SiC (4H polytype, (0001) surface, one H bound to each top Si), (1-ethyl-1,4-cyclohexadiene)(ethylbenzene)ruthenium adsorbed, 0.98 nm² cell, gas at 10 Pa
functional: transition-state theory on r2SCAN+rVV10
remark: not checked against measurements; crowded by its periodic images; on the hexagonally stacked one of this polytype's two terraces
log10 of the equilibrium site occupancy (fraction of sites) by the intact molecule at 250 °C, neglecting reactions: -7.7

clean Cu(110), reaction [C6H5N]H* + Hf(NMe2)4 → [C6H5N]Hf(NMe2)3* + HNMe2 (Hf(NMe2)4 = tetrakis(dimethylamido)hafnium) at a full inhibitor layer of aniline (bound by aniline → C6H6N* + ½ H2; 3.7 per nm²), 1.08 nm² cell
functional: optB88-vdW//r2SCAN+rVV10
remark: not checked against measurements; a lower path may exist; an unconfirmed saddle
ΔE‡ relative to the separated reactants: 0.91 eV
activation barrier from the adsorbed state: 1.92 eV

clean (100) surface of TiN, reaction Si2Cl6 → Si(SiCl3)Cl2* + Cl* at a full inhibitor layer of butanethiol (bound by BuSH → C4H9S* + ½ H2; 5.6 per nm²), less one molecule per cell,, 1.78 nm² cell
functional: optB88-vdW//r2SCAN+rVV10
remark: not checked against measurements; from a constrained structure, not a true saddle; the inhibitors move aside, over an unknown barrier; the reference layer relaxed to a lower form; the top may be a constrained point on the way into the layer
ΔE‡ relative to the separated reactants: 0.71 eV
ETS(inhibited) − ETS(uninhibited), each at its best site: 3.57 eV

bare Mo(110), (tert-butylimido)tris(dimethylamido)tantalum adsorbed on a full inhibitor layer of butanethiol (bound by BuSH → C4H9S* + ½ H2; 5.9 per nm²), 1.54 nm² cell, gas at 10 Pa
functional: transition-state theory on r2SCAN+rVV10
remark: not checked against measurements; with estimated vibrations
log10 of the equilibrium site occupancy (fraction of sites) by the intact molecule at 250 °C, neglecting reactions: -10.5

clean W(110), MoCl5 adsorbed on a full inhibitor layer of HCOOH (bound by HCOOH → CHO2* + ½ H2; 7.4 per nm²), 1.48 nm² cell, gas at 10 Pa
functional: transition-state theory on r2SCAN+rVV10
remark: not checked against measurements; with estimated vibrations
log10 of the equilibrium site occupancy (fraction of sites) by the intact molecule at 400 °C, neglecting reactions: -0.5

amorphous SiO2 with 4.1 OH/nm², bis(hexafluoroacetylacetonato)copper adsorbed on a full inhibitor layer of (dimethylamino)trimethylsilane (bound by SiMe3(NMe2) + H* → SiC3H9* + C2H7N; 2.8 per nm²), 1.45 nm² cell, gas at 10 Pa
functional: transition-state theory on optB88-vdW//r2SCAN+rVV10
remark: not checked against measurements; crowded by its periodic images; one patch of a glass that a learned potential made; the slab has a lower form; with estimated vibrations
log10 of the equilibrium site occupancy (fraction of sites) by the intact molecule at 250 °C, neglecting reactions: -4.4

clean c-TaN(100), distorted, reaction MoO2(acac)2 → C10H13MoO6* + H* (by C-H scission, with the H going to the surface's N; MoO2(acac)2 = bis(acetylacetonato)dioxomolybdenum), 1.54 nm² cell, gas at 10 Pa
functional: transition-state theory on rev-vdW-DF2//r2SCAN+rVV10
remark: this method missed its lab check on sticking probabilities; a structure isn't fully relaxed; crowded by its periodic images; its electronic state is in doubt; other bonds change too; the adsorbed molecule has a nearly broken bond; the ideal slab's distortion is peculiar to this cell; with estimated vibrations
log10 of the rate constant from the adsorbed state in s⁻¹ at 250 °C: 3.5

hydroxylated rutile SnO2(110) surface, terminal OH density 4.7 nm⁻² and bridging OH density 4.7 nm⁻², reaction O-[C3H9Si]* + HfCl4 → O-HfCl3* + [C3H9Si]Cl at a full inhibitor layer of (dimethylamino)trimethylsilane (bound by SiMe3(NMe2) + H* → SiC3H9* + C2H7N; 2.3 per nm²), less one molecule per cell,, 1.29 nm² cell
functional: r2SCAN+rVV10
remark: not checked against measurements; from a constrained structure, not a true saddle; sensitive to the slab's thickness
ΔE‡ relative to the separated reactants: 0.64 eV
activation barrier from the adsorbed state: 2.50 eV

bare Pt(111), reaction [C2H3O2]* + Hf(NMe2)4 → NMe2* + [C2H3O2]Hf(NMe2)3* (Hf(NMe2)4 = tetrakis(dimethylamido)hafnium) at a full inhibitor layer of acetic acid (bound by AcOH → C2H3O2* + ½ H2; 7.2 per nm²), less one molecule per cell,, 1.67 nm² cell
functional: r2SCAN+rVV10
remark: not checked against measurements; from a constrained structure, not a true saddle
ΔE‡ relative to the separated reactants: 2.05 eV
activation barrier from the adsorbed state: 3.27 eV

H-terminated Si0.5Ge0.5(100)-(2×1) (one H per dimer atom), reaction Ge-H* + MoF6 → Ge-MoF5* + HF, 1.22 nm² cell, gas at 10 Pa
functional: transition-state theory on HSE06-D3(BJ)//r2SCAN+rVV10
remark: r2SCAN+rVV10 missed its lab check on sticking probabilities; a higher saddle may lie on the way; an electron probably moves on adsorption; its electronic state is in doubt; one random arrangement of the alloy; the path was followed in a higher electronic state; with estimated vibrations
base-10 logarithm of the per-site net rate in s⁻¹ at 150 °C, assuming no competing reactions: -10.3
base-10 logarithm of the per-site net rate in s⁻¹ at 250 °C, assuming no competing reactions: -8.3
base-10 logarithm of the per-site net rate in s⁻¹ at 350 °C, assuming no competing reactions: -6.9
base-10 logarithm of the per-site net rate in s⁻¹ at 450 °C, assuming no competing reactions: -5.9

amorphous HfO2 with 6.7 OH/nm², ZrCl4 adsorbed on a full inhibitor layer of aniline (bound by aniline + OH* → C6H6N* + H2O; 4.2 per nm²), less one molecule per cell,, 1.19 nm² cell, gas at 10 Pa
functional: transition-state theory on r2SCAN+rVV10
remark: not checked against measurements; one patch of a glass that a learned potential made; with estimated vibrations
log10 of the equilibrium site occupancy (fraction of sites) by the intact molecule at 250 °C, neglecting reactions: 0.0

clean Ru(0001), reaction [C12H28NSi]* + HfCl4 → Cl* + [C12H28NSi]HfCl3* at a full inhibitor layer of (dimethylamino)dimethyl(octyl)silane (bound by SiMe2(nOct)(NMe2) → SiC12H28N* + ½ H2; 1.9 per nm²), 1.57 nm² cell, gas at 10 Pa
functional: transition-state theory on rev-vdW-DF2//r2SCAN+rVV10
remark: not checked against measurements; an unconfirmed saddle; with estimated vibrations
log10 of the rate constant from the adsorbed state in s⁻¹ at 250 °C: 1.9

model native oxide of Mo: a-MoO3, 4.1 OH nm⁻², reaction O-H* + Hf(MeCp)2Me2 → O-Hf(MeCp)2Me* + CH4 (Hf(MeCp)2Me2 = dimethylbis(methylcyclopentadienyl)hafnium), 1.46 nm² cell
functional: optB88-vdW//r2SCAN+rVV10
remark: r2SCAN+rVV10 missed its lab check on barriers; from a constrained structure, not a true saddle; one patch of a glass that a learned potential made
activation barrier from the adsorbed state: 0.41 eV
ΔE‡ relative to the separated reactants: -0.74 eV

Si(110) covered by a monolayer of hydrogen (one atom bound to each uppermost Si), reaction Si-H* + MoOCl4 → Si-(MoOCl4·H)*, 1.25 nm² cell
functional: r2SCAN+rVV10
length of the new H-Mo bond in the product: 1.65 angstrom
length of the new O-Si bond in the product: 1.70 angstrom

clean germanium (100) surface with p(2×2) ordering of buckled dimers, (tert-butyl)phosphine adsorbed, 1.28 nm² cell, gas at 10 Pa
functional: transition-state theory on optB88-vdW//r2SCAN+rVV10
remark: not checked against measurements
log10 of the equilibrium site occupancy (fraction of sites) by the intact molecule at 250 °C, neglecting reactions: -1.0

wz-CoO(0001) with 5.7 bridging OH nm⁻², as a model of the native oxide on cobalt, reaction Ru(tmm)(CO)3 → Ru(tmm)(CO)2* + CO (Ru(tmm)(CO)3 = tricarbonyl(trimethylenemethane)ruthenium) at a full inhibitor layer of 3-hexyne (bound by hexyne + H* → C6H11*; 2.8 per nm²), less one molecule per cell,, 1.40 nm² cell
functional: r2SCAN+rVV10
remark: not checked against measurements; an unconfirmed saddle
ΔE‡ relative to the separated reactants: 1.02 eV
activation barrier from the adsorbed state: 1.73 eV
ETS(inhibited) − ETS(uninhibited), each at its best site: 0.33 eV